Computed values

r2SCAN+SOC run on SnAu₂Mg (#225), (110)-oriented surface, 7.1 Å thick layer (remark: doubtful: it includes the strain energy of another functional's geometry) finished: surface energy = 0.6 J/m²
SevenNet-0 (machine-learned potential) run on Ni₂Ti₆N (#12), (110)-oriented surface, 11.4 Å thick layer finished: surface energy = 1.8 J/m²
r2SCAN run on Pd₃Pt₄Fe₂ (#12), (001)-oriented surface, 15.4 Å thick layer (remark: doubtful: it includes the strain energy of another functional's geometry) finished: surface energy = 2.0 J/m²
PET-MAD-S 1.6 (machine-learned potential) run on Au₃Ca₂Sr (#123), (110)-oriented surface, 10.3 Å thick layer finished: surface energy = 0.7 J/m²
PET-MAD-S 1.6 (machine-learned potential) run on MoV₄ (#166), (0001)-oriented surface, 17.4 Å thick layer finished: surface energy = 3.3 J/m²
PBEsol run on Rb2PtAs2 (Cmcm), (100) surface, 13.2 Å film finished: surface energy = 0.3 J/m²
N12 run on Zn₅Pd (#65), (010)-oriented surface, 11.5 Å thick layer (remark: doubtful: it includes the strain energy of another functional's geometry) finished: surface energy = 1.2 J/m²
GAM run on Fe2Pd8Al (C2/m), (100) surface, 6.6 Å film (remark: doubtful: it includes the strain energy of another functional's geometry) finished: surface energy = 1.6 J/m²
r2SCAN run on BiCu₃Ba₂O₆ (#123), (101)-oriented surface, 3.7 Å thick layer finished: surface energy = 0.9 J/m²
HSE03 run on SnLiAs (#166), (10-11)-oriented surface, 14.4 Å thick layer (remark: doubtful: it includes the strain energy of another functional's geometry) finished: surface energy = 0.3 J/m²
r2SCAN run on Ni3AgSn3 (Cm), (010) surface, 6.1 Å film finished: surface energy = 1.0 J/m²
r2SCAN+D3(BJ) run on MoV₃ (#63), (001)-oriented surface, 6.4 Å thick layer finished: surface energy = 3.3 J/m²